Q: What does GGA-PBEsol give for a (11-20)-oriented slab of Mn3N (approximately 8 Å thick, with Ni on the outermost Mn sites) (remark: doubtful)?
A: The net magnetic moment μ is 0.01 Bohr magnetons per atom.

Task: estimate the GGA-PBEsol result for a (010)-oriented alpha-lead(IV) oxide surface (Pbcn, orthorhombic) (8.9 Å thick film).
Answer: surface energy γ 0.98 J/m^2

Task: estimate the GGA-PBEsol result for Cu2MoTi3 (P4/mmm, tetragonal).
Answer: mean density of states in a window of roughly ±0.4 eV centred on E_F 1.097 states/eV per atom, C11 216.6 GPa, C12 137.3 GPa, C13 126.8 GPa, C33 170.9 GPa and C44 47.72 GPa

Task: estimate the HSE result for the (001) face of PdPS (palladium phosphide sulfide) (P2_13, cubic) (14.5 Å thick film).
Answer: mean density of states in a window of roughly ±0.2 eV centred on E_F 0.224 states/eV per atom

Q: What does HISS give for the (11-20) surface of Y3ScC2Se2 (P3m1) (9.1 Å film)?
A: The computed minimum direct band gap is 1.206 eV.

Q: What does HSE give for La2PtGa (P21/m)?
A: The computed bandgap is 0.00 eV.

Q: What does r2SCAN+D3(BJ) give for a neutral Ar interstitial in antiperovskite Rb3AuO (Pm-3m) (40-atom cell)?
A: The computed largest energy gap near the Fermi level is 0.233 eV and the computed gap between the highest occupied and lowest unoccupied levels is 0.233 eV.

Q: What does CHGNet 0.3.0 (machine-learned potential) give for Bi2O2S (bismuth oxysulfide) (Pnnm, orthorhombic)?
A: The atomic volume is 19.6 Å^3/atom.

Task: estimate the HSE result for a (10-10) film of Mg2Eu (about 11 Å thick, with Sr for the outermost Eu).
Answer: computed bandgap 0.00 eV

Q: What does vdW-DF3-opt2 give for a neutral zinc vacancy (VZn) (site 5 of 5) in Se3Te2Zn5 (R3m, rhombohedral) (40-atom simulation cell, with respect to the elemental phases) (remark: doubtful: it includes the strain energy of another functional's geometry)?
A: The defect formation energy is 2.30 eV.

Task: estimate the GGA-PBEsol result for gallium on the germanium site (GaGe) (next to 3 Ir and 6 Mg) in GeIrMg (P-62m, hexagonal) (1 out of 9).
Answer: mean density of states in a window of roughly ±0.4 eV centred on E_F 0.332 states/eV per atom

Q: What does r²SCAN give for a neutral Zr interstitial in Hf2ZrRh (P4/mmm) (32-atom cell)?
A: The mean density of states in a window of roughly ±0.4 eV centred on E_F is 0.894 states/eV per atom.

Task: estimate the r²SCAN result for a neutral silver vacancy (VAg) in AgCu5Pd2 (I4/mmm, tetragonal) (32-atom simulation cell, with respect to the elemental phases).
Answer: defect formation energy 0.97 eV

Task: estimate the MACE-MPA-0 (machine-learned potential) result for Mo2Nb5Ti5 (C2/m, monoclinic).
Answer: arithmetic mean of the Voigt and Reuss shear moduli 26.11 GPa, aggregate Young's modulus Y (VRH) 73.83 GPa and Poisson's ratio (Voigt–Reuss–Hill average) 0.414

Task: estimate the WC result for a (0001)-oriented Co2GaGe2 surface (P-3m1, trigonal) (14.1 Å thick film) (remark: doubtful: it includes the strain energy of another functional's geometry).
Answer: surface energy γ 1.25 J/m^2

Q: What does GGA-PBEsol give for Ru4Ni3PtAl8 (I4/mmm)?
A: The mean density of states in a window of roughly ±0.4 eV centred on E_F is 0.257 states/eV per atom and the enthalpy of mixing ΔH_mix from the P4/mmm end members RuPtAl2 and RuNiAl2 is -1.665 meV atom⁻¹.

Task: estimate the HSE result for a neutral aluminum vacancy (VAl) (site 4 of 4) in Al5Ga2InN8 (Pmm2, orthorhombic) (32-site supercell).
Answer: computed largest energy gap near the Fermi level 2.667 eV and computed gap between the highest occupied and lowest unoccupied levels 0.000 eV

Task: estimate the PBEsol+DMFT result for molybdenum on the chromium site (MoCr) in CrO8Rb3 (I-42m, tetragonal) (1 out of 4).
Answer: maximum dynamically screened moment of a d shell in the paramagnetic state 1.114 μB and maximum short-time (τ = 0) d-shell moment 1.824 μB

Q: What does GGA-PBEsol give for the (010) surface of PtAg (Pmmn) (7.1 Å film)?
A: The surface energy γ is 1.37 J/m^2.

Q: What does r²SCAN give for platinum on the cobalt site (PtCo) (next to 12 Co) in B6Co21Ge2 (Fm-3m, cubic) (1 out of 21)?
A: The mean density of states in a window of roughly ±0.4 eV centred on E_F is 0.854 states/eV per atom, the spin polarization ratio near the Fermi energy is -48.01 %, the net spin magnetic moment per cell is 22.71 μB and the largest on-site spin moment is 1.500 μB.

Task: estimate the GGA-PBEsol result for a (11-20)-oriented slab of Br6CrMgRb (film thickness ~10 Å).
Answer: E_vac − E_CBM 5.38 eV

Q: What does LDA give for a (100)-oriented Ge2Si surface (P2/m, monoclinic) (10.3 Å thick hydrogen-passivated film)?
A: The valence band maximum below the vacuum level is 4.62 eV.

Q: What does SOGGA give for tungsten on the hafnium site (WHf) in AsHf2P (R-3m, rhombohedral) (1 out of 32)?
A: The substitutional energy is 2.86 eV.

Task: estimate the r²SCAN result for a (001)-oriented Nb11W surface (Immm, orthorhombic) (14.7 Å thick film).
Answer: work function Φ 3.53 eV